DFT results

We ran DFT-PBEsol on Au$_4$AsP$_5$ [No. 8] and found that its ΔH$_{mix}$ relative to Au$_2$P$_3$ (C2/m) and Au$_2$As$_3$ (C2/m) is -13.85 meV/atom. We ran DFT (r2SCAN) on Ta2VCo6Ni3 [R3m] (remark: doubtful) and found that its magnetic moment per atom is 0.26 μB per atom.